DFT results

[DFT (r2SCAN)] germanium (space group Fd-3m) substitutionally doped with vanadium to 6.8×10²⁰ atoms/cm³ (1.56 atomic percent), neutral dopants in a periodic supercell, undoped r2SCAN lattice parameters, without SOC, CBM taken at L (remark: not checked against measurements): ΔE_VBM (doped − undoped, lowest sublevel, maj. spin) = -0.167 eV, spectral wt. (lowest VB-edge sublevel, maj. spin) = 81 %, doping-induced shift of the second-lowest level of the split valence band edge (majority spin) = 1.253 eV, spectral weight of the 2nd-lowest sublevel of the split VB edge for majority spin = 7 %
[LAK on r2SCAN geometries] As-site-doped InAs (F-43m) with 5.6×10²⁰ Cl atoms per cm³ (3.12% of that sublattice), periodic array of neutral dopants, at the undoped r2SCAN+rVV10 lattice, site symmetry mm2, no spin-orbit coupling (remark: not checked against measurements; the host is distorted throughout the cell): energy of the lowest VBM-derived level in the doped crystal relative to the undoped VBM = -0.090 eV, spectral weight w of the lowest-lying state split from the VB edge = 59 %, change in energy with doping of the next-to-lowest level arising from valence band edge splitting = 0.045 eV, spectral weight of the second-lowest VBM-derived level = 28 %